When one impact of a neutral 14.3 eV Xe atom on bare Pt(111) (incident at 45° from the normal, on a line that passes 1.63 Å from Pt at the top and 1.95 Å from Pt at the top, slab at 0 K) is calculated with r2SCAN molecular dynamics (remark: one trajectory, not a mean), the residual kinetic energy of the retained atoms when the run ends at 315 fs is 2.54 eV, the ΔPE at the last time step (315 fs) is 2.55 eV and the energy lost to the surrounding solid (modeled as damping) by the end of the simulation at 315 fs is 2.75 eV.

When one impact of a neutral 25 eV Ar atom on rearranged form of amorphous SiO2 with F (incident along the normal, on a line that passes 0.56 Å from F 1.4 Å below the top and 0.92 Å from Si 2.3 Å below the top, slab at 0 K) is calculated with r2SCAN molecular dynamics (remark: the total energy wasn't well conserved; one trajectory, not a mean; a learned potential made the glass), the residual kinetic energy of the retained atoms when the run ends at 569 fs is 3.28 eV, the ΔPE at the last time step (569 fs) is 6.81 eV and the energy lost to the surrounding solid (modeled as damping) by the end of the simulation at 569 fs is 15.28 eV.

We ran r2SCAN molecular dynamics on one impact of a neutral 25 eV Ar atom on Si(100)-(2×1), with one Cl on each dimer atom (incident along the normal, on a line that passes 0.51 Å from Cl 1.9 Å above the top and 0.27 Å from Si at the top, slab at 0 K) (remark: one trajectory, not a mean) and found that its residual kinetic energy of the retained atoms when the run ends at 482 fs is 7.01 eV, its ΔPE at the last time step (482 fs) is 9.82 eV and its energy lost to the surrounding solid (modeled as damping) by the end of the simulation at 482 fs is 7.87 eV.

When one impact of a neutral 5 eV Cl atom on fluorinated (-111)-oriented surface of monoclinic-phase HfO₂ with fluorine at 18.3 atoms per square nanometre (incident along the normal, on a line that passes 1.14 Å from F 1.0 Å above the top and 1.30 Å from Hf 0.5 Å below the top, slab at 0 K) is calculated with r2SCAN molecular dynamics (remark: the total energy wasn't well conserved; one trajectory, not a mean), the residual kinetic energy of the retained atoms when the run ends at 394 fs is 1.92 eV, the ΔPE at the last time step (394 fs) is 1.56 eV and the energy lost to the surrounding solid (modeled as damping) by the end of the simulation at 394 fs is 1.54 eV.

When one impact of a neutral 15 eV He atom on pristine W(100) (incident along the normal, on a line that passes 1.81 Å from W at the top and 1.89 Å from W at the top, slab at 0 K) is calculated with r2SCAN molecular dynamics (remark: one trajectory, not a mean), the residual kinetic energy of the retained atoms when the run ends at 312 fs is 2.80 eV, the ΔPE at the last time step (312 fs) is 10.47 eV and the energy lost to the surrounding solid (modeled as damping) by the end of the simulation at 312 fs is 1.82 eV.